According to r²SCAN, cesium bromate [R3m, No. 160] has a maximum polar-mode LO frequency ω_LO of 832 1/cm.